r²SCAN+rVV10//rev-vdW-DF2 gives the reaction Ru(acac)2(CO)2(g) + 6 (CH3)2NNH2(g) → Ru(s) + 6 CH3NCH2(g) + 6 HCN(g) + 6 CO(g) + 13 H2(g) (acac: acetylacetonate) (remark: this method missed its lab check, putting depositions too far uphill) an electronic contribution to the reaction energy of 22.17 eV, a Gibbs reaction energy at 200 °C, all gases at 1 bar each of 1.59 eV, a Gibbs reaction energy at 300 °C, all gases at 1 bar each of -1.87 eV and a Gibbs reaction energy at 400 °C, all gases at 1 bar each of -5.36 eV. RPBE//rev-vdW-DF2 gives the overall ALD reaction MoCl4(g) + 4 SiH(CH3)3(g) → Mo(s) + 4 SiCl(CH3)3(g) + 2 H2(g) (remark: this method missed its lab check, putting depositions too far uphill) an electronic contribution to the reaction energy of -2.88 eV, a Gibbs reaction energy at 200 °C, all gases at 1 bar each of -3.18 eV, a Gibbs reaction energy at 300 °C, all gases at 1 bar each of -3.23 eV and a Gibbs reaction energy at 400 °C, all gases at 1 bar each of -3.29 eV.